crystal, space group, system, theory, result
Ta2Ni3Zn, P63/mmc, "(10-10) surface, 4.2 Å film", PBEsol, electron work function 4.27 eV
HfS₂Br₂, #12, -, rev-vdW-DF2, formation energy -1.40 eV atom⁻¹